| compound | space group | case | method | remark | result |
|---|---|---|---|---|---|
| reaction Ti(CH3)2Cp2* → Ti(cyclo[CCHCHCHCH])(CH3)2(Cp)* + H* on Si-terminated C54-TiSi2(111) precovered with 2.8 (Cp) per nm² | - | 1.82 nm² cell | harmonic transition-state theory on RPBE//rev-vdW-DF2 | the surface itself rearranges; may be too fast, as any rise to the separated fragments isn't counted | log10 of the reactive uptake coefficient at 300 °C, excluding site blocking by the layer -37.0 |
| β-Si3N4 | P63/m | Mg on Si's site next to P on Si's site, in its lowest form at each charge | r²SCAN | the supercell may bias an open shell's anisotropy; not checked against measurements | sensitivity of the defect formation energy to biaxial tensile strain in the (001) plane, charge state +1, electron chemical potential at the VBM -166 meV/%; minimum ∂E_form/∂ε over orientations, uniaxial tension along [100] with lateral relaxation, charge state +1, Fermi level at E_v -81 meV/%; formation energy change per unit tensile strain under [100] uniaxial stress, highest value over orientations, q = +1, E_F at the valence band maximum -22 meV/% |
| hydroxylated monoclinic ZrO₂(001), with 7.5 bridging OH per nm² | - | reaction O-Zr(C5H5)(NMe2)2* + H2O → O-Zr(C5H5)(NMe2)(OH)* + HNMe2 (co-reactant's ligand exchange; following O-H* + ZrCp(NMe2)3 → O-Zr(C5H5)(NMe2)2* + HNMe2; the grafted Zr is bonded to two O and one OH of the surface), 1.07 nm² cell | r²SCAN+rVV10 | - | saddle-point distance R(H···N) of the bond formed in the reaction 2.03 angstrom; saddle-point distance R(Zr···O) of the bond formed in the reaction 2.35 angstrom; saddle-point distance R(O···H) of the bond broken in the reaction 0.98 angstrom; interatomic Zr-N distance at the TS for the shorter of two bonds that break 2.37 angstrom; transition-state Zr-N bond length, longer of the two bonds broken 2.80 angstrom |
| α-quartz silica | - | Zr-for-Si substitution neighboring Li in an interstitial position, charge 0, spin 1/2, about C2 symmetry, nucleus: O with 1 Si at 1.59 Å and 1 Zr at 1.95 Å, 1.95 Å from the atom with the most spin, mean of 2 alike | DD-PBE0 on HSE06 geometries | - | isotropic hyperfine parameter a for ¹⁷O 6.10 MHz; ¹⁷O anisotropic HFCC A_aniso (A∥ = A_iso + 2A_aniso) -1.40 MHz; e²qQ/h for ¹⁷O -2.57 MHz; integrated spin magnetization in the atom's Voronoi volume 0.029 electrons |
| SiO₂ layer on the 4H-SiC(112̄0) surface | - | Si atom (bonded to 3 C at 1.89 to 1.95 Å and 1 Si at 2.46 Å; 1.8 Å from the defect's centre; 6.7 Å into the 4H-SiC from the interface) at a C vacancy (charge -2; 6.9 Å into the 4H-SiC from the interface) in a stack | r²SCAN ΔSCF on HSE06 geometries | atoms' shifts narrowly missed their lab check; one small model of the interface; the frozen core made Si's shifts 12% too large in test molecules | Si 2p core-level shift relative to the mean binding energy inside defect-free 4H-SiC -1.79 eV |
| non-polar orthorhombic HfO₂ (space group Pbcn) doped with 6.25 cat.% Er and charge-balanced by oxygen vacancies on 1.56% of oxygen sites | - | clamped to the polar phase's (001) plane at -2% biaxial strain, in its own lowest orientation, one quasi-random Hf30Er2O63 cell | GGA-PBEsol | not checked against measurements | energy difference from the polar Pca2_1 film, E − E_film(Pca2_1) 54.4 meV per formula unit |
| θ-alumina | #12 | Fe hopping between interstitial positions, path: the lowest for long-range travel along one line, charge +3 | GGA-PBEsol | a rival form or path lies close; the supercell may bias an open shell's anisotropy; not checked against measurements | lowest principal value of the migration dipole tensor, P_saddle − ⟨P_ground⟩ with the ground state averaged over its orientations (positive when it dilates the lattice) -6.7 eV; middle principal value of the elastic dipole difference between the transition state and the orientational average of the ground state, positive for expansion -1.5 eV; largest principal value of the saddle-point elastic dipole tensor relative to the orientationally averaged ground-state dipole tensor (positive for lattice expansion) 3.5 eV |
| single tungsten atom on the (100) face of silver | - | - | transition-state theory on r²SCAN+rVV10 | this method missed its lab check on barriers | adatom hop rate per path along the easy diffusion direction at 25 °C 82 s⁻¹; adatom hop rate per path along the easy diffusion direction at 100 °C 10000 s⁻¹; adatom hop rate per path along the easy diffusion direction at 250 °C 2.6e+06 s⁻¹; adatom hop rate per path along the easy diffusion direction at 400 °C 5.4e+07 s⁻¹ |
| interstitial H near the interface of Al2O3 on Ge(001) | - | 0.3 Å into the Ge from interface 2, the lower (001) face of Ge against Al2O3, bonded to 1 O at charge +1, bonded to 1 O at charge -1 | HISS | one site in one model; one charge is only metastable; its rebonding leaves an atom further out short of a bond; the same calculation in HSE06 missed its lab check | +1/0 trap level above the germanium valence band edge 2.54 eV |
| amorphous In-Ga-Zn oxide (In:Ga:Zn = 4:1:1) | - | O atom (bonded to 3 In and 1 Zn; 2.70 Å from the defect) at two interstitial H from a split H2 (charge 0; as one H on metal and a hydroxyl; the metals nearest to either H are In at 1.8 Å, In at 2.6 Å, In at 2.6 Å, In at 2.6 Å and In at 2.7 Å) | r²SCAN | such values missed their lab check; a learned potential made the glass | NQCC C_Q for ¹⁷O -3.31 MHz; electric-field-gradient (EFG) asymmetry η 0.46 |
| transition state of the gas-phase reaction MoH2Cp2 + SiCl(OSiH3)3 → MoHCp2Cl + SiH(OSiH3)3 | - | singlet path; second reactant: a molecular model of a chloride; surface modeled: silica | ωB97X-D3(BJ) | - | abs(ν_imag) 205 cm^-1; r_Mo–Si (extra reactant–reactant bond) 3.55 angstrom; MBO of the extra Mo–Si bond between the two reactants 0.13; q_Hirshfeld (first reactant fragment) 0.53 e |
| dinickel silicide (Ni₂Si) | #62 | freestanding 0.37-nm-thick (010)-oriented thin film, 2 atomic layers, 300 K, current along [001] | RPBE on rescaled r²SCAN geometries | not checked against measurements | ballistic electrical conductance per unit transverse length 5.01 G₀/nm; ballistic conductance per unit cross-sectional area 1.03 ×10¹⁵ S/m²; conductance per unit cross section relative to bulk in the ballistic limit 1.75; (σ/τ)/(σ/τ)_bulk at equal constant τ 1.47 |
| amorphous In-Ga-Zn oxide (In:Ga:Zn = 1:2:1) | - | O atom (bonded to 1 In, 1 Ga and 2 Zn; 3.92 Å from the defect) at interstitial H (charge -1; as H on metal; nearest metals Ga at 1.6 Å, Ga at 1.8 Å, Ga at 2.8 Å, In at 3.0 Å and Ga at 3.2 Å) | r²SCAN | such values missed their lab check; a learned potential made the glass; usually not the lowest form at this charge | NQCC C_Q for ¹⁷O -2.57 MHz; electric-field-gradient (EFG) asymmetry η 0.52 |
| Co2Si | Pnma | randomly placed Co atoms on Si sites, 3.1 per 100 lattice sites, or 9% of the Si sites, begun with parallel moments, atoms at rest, averaged over directions | LDA + Kubo-Greenwood on PBEsol geometries | may be somewhat high, as the method gives the perfect crystal a resistivity too; unreliable and perhaps mostly an artifact, as the method gives even the perfect crystal a sizable resistivity; the host has few or slow carriers, so it may be off severalfold; functionals differ widely on it; any ferromagnetism of this host is weak, and may not be real | residual resistivity ρ_↑ of the spin channel parallel to the initial magnetic moments 160 micro-ohm cm; spin-resolved residual resistivity for spin opposite to the starting magnetization 320 micro-ohm cm |
| bare β-Ga2O3(010) | - | etch step *GaBr2 + HBr(g) → *GaBr2-Br + H (on 1 O) (HBr splitting its H-Br bond; once the site has reacted with 2 HBr), 1.37 nm² cell | r²SCAN+rVV10 | not checked against measurements; other bonds change too; the surface is metastable, as it has a lower form | reaction energy from separated reactants to product -1.96 eV |
| SiO2 on Si0.5Ge0.5(001) strained to Si | - | Si dangling bond (backed by two Si and one Ge, a centre of the Pb family) near the interface, 0.9 Å into the Si0.5Ge0.5 from interface 1, total charge 0, reaction: Si-H + H2O → Si-OH + H2 | r²SCAN | one path at one site in one model; not checked against measurements | energy of the transition state relative to the final state 1.85 eV |
| Sb2Te3 | - | recoiling Te atom, tetradymite structure, bonded to 3 Sb, 140-atom cell at 0 K, at r2SCAN+rVV10's lattice, kicked about 3° off [000-1], 121° from pointing at a bonded neighbour, on a line that passes 2.2 Å from the Sb atom 4.8 Å ahead, one trajectory after a recoil of 11.9 eV | r²SCAN molecular dynamics | - | number of Sb lattice sites left unoccupied 0.00; number of Te lattice sites left unoccupied 1; final N_int + N_off-site + N_antisite 2; like-atom replacement count 0.00; final PKA displacement 5.6 angstrom |
| B-Nb2O5 | C2/c | B on O's site, on the 8f site with 2 Nb neighbours at a mean 1.94 Å | DD-RSH-CAM | a lower state may be missing; an unsure finite-size correction | (5+/4+) level relative to the valence band maximum 3.71 eV; (5+/4+) level's depth below the conduction band minimum 1.11 eV |
| wurtzite AlN | P63mc | Ca on Al's site next to interstitial H, net spin 0 μB at charge 0 and 1 μB at charge -1, in a metastable form at charge -1 | HISS | one charge is never the lowest (negative U) | ΔQ (0/-1) 1.59 amu^½ Å; maximum ionic displacement between the 0 and -1 charge states 0.61 angstrom |
| amorphous multicomponent oxide with In, Ga and Zn cations in a mole ratio of 3:1:1 | - | Ga atom (bonded to 4 O; 2.88 Å from the defect) at interstitial H (charge -1; as a hydroxyl; nearest metals Ga at 2.4 Å, In at 2.5 Å, In at 2.6 Å, Ga at 2.9 Å and In at 3.1 Å) | r²SCAN | not checked against measurements; a learned potential made the glass; it may ionize in a larger cell; metals trap two of the electrons, and in HSE06 such forms are almost never as stable as charge +1; includes a lasting rearrangement of the glass; without the cell's charged background, about 0.2 eV higher per unit of positive charge; with the core hole its sign may differ | Ga 1s binding energy shift in the initial-state approximation, relative to the Ga mean in the pristine film 0.05 eV; initial-state Ga 1s core-level shift (CLS) from the same atom's binding energy in the pristine structure 0.14 eV |
| Ge-Si bond breaking by H2O, with assistance from NH₃, in the water-solvated GeH₂(SiH₃)-SiH₃ cluster model of SiGe | - | 3 further explicit waters, etchant at 1 mol/L, direct path with no adduct | r²SCAN-D4/SMD//B3LYP-D4 | this method missed its lab check; the change with temperature is unreliable; ωB97M-V's barriers for Ge and SiGe are far above those from measured etch rates | log10 k (Eyring, per bond, k in s⁻¹, 80 °C, 1 M etchant) -11.0 |
| bulk LaCl3 | P63/m | etch reaction LaCl3(s) + HNMe2(g) → LaCl2(NMe2)(g) + HCl(g) | RPBE//r²SCAN+rVV10 | only r2SCAN+rVV10 has a lab check's verdict | net reaction energy per atom removed 2.76 eV |
| SiH₃SiH₂ adsorbed on the PF₃-precovered Si-terminated Mo₃Si(110) surface (3.7 PF₃/nm²) | - | 1.35 nm² cell | rev-vdW-DF2 | the layer rearranges into a higher form than its reference, and a lower one may exist | net Bader charge of the adsorbate -0.26 e; adsorbate-induced work function change -0.26 eV; highest harmonic wavenumber of the adsorbate 2155 cm^-1 |
| aqueous [Co(NH2OH)3(H2O)3]²⁺ | - | octahedral, quartet, ligand bound by 1 O on N and 2 amine N, protonated at O on N ×2 and amine N; ligand, in any protonation state: hydroxylamine | ωB97M-V/SMD//B3LYP-D4 with no outer waters | - | Wiberg bond order from Co to the ligand's O on N 0.23; Wiberg bond order between cobalt and the ligand's amine nitrogen 0.20; WBI_min(Co–OH2) 0.13; WBI_max(Co–OH₂) 0.15 |